formula & space group & case & functional & result \\
\hline
BaTeO3 & Pnma & - & r²SCAN shifted to the HSE06 gap & refractive index at 589 nm (along a) 1.83; refractive index at 589 nm (along b) 1.93; refractive index at 589 nm (along c) 1.96 \\
Sr2Ni3CuGe4 & P-4m2 & - & DFT (r2SCAN) & shear modulus 44.6 GPa; Young's modulus 115 GPa; Poisson ratio 0.29; density 6.70 g/cm³; hydrostatic bulk modulus 92.1 GPa; universal anisotropy index 0.46 \\
W-Mn-Co-Ir compound WMnCoIr & Pmmm & 193Ir Mössbauer effect & DFT (r2SCAN) & isomer shift against Ir metal (Ir) 1.41 mm/s \\
Pr2Mn3Sb4S12 & P-1 & - & DFT (r2SCAN) & elastic constant (C24) 2.0 GPa; elastic constant (C25) -5.2 GPa; elastic constant (C26) -5.3 GPa; elastic constant (C34) 2.4 GPa; elastic constant (C35) -5.1 GPa; elastic constant (C36) -2.9 GPa \\
Nb2Co3Ge & P63/mmc & - & DFT (r2SCAN) & resistivity times mean free path along worst axis 24.3 ×10⁻¹⁶ Ω m²; spin polarisation of current 14 % \\
Nb-Au compound NbAu & Cmme & - & DFT (r2SCAN) & elastic constant (C11) 183 GPa; elastic constant (C12) 151 GPa; elastic constant (C13) 159 GPa; elastic constant (C22) 209 GPa; elastic constant (C23) 122 GPa; elastic constant (C33) 246 GPa \\
Ca-La-Pd-Sn compound CaLaPd5Sn2 & P4/mmm & - & DFT (r2SCAN) & energy of formation -0.71 eV per atom \\
La4Co3CrO12 & P-1 & - & r²SCAN+U & bulk over shear modulus 1.98; longitudinal sound speed 6.49 km/s; transverse sound speed 3.57 km/s; mean sound speed 3.98 km/s; Debye temperature 527 K; minimum lattice thermal conductivity 1.5 W/(m K) \\